| compound | symmetry | method | bulk modulus B_0 [GPa] |
|---|---|---|---|
| SrCuO2 | Cmmm, #65 | PBEsol | 123 |
| Pd2Au12AlIn | Cmmm, #65 | PET-OMAD-S (machine-learned potential) | 159 |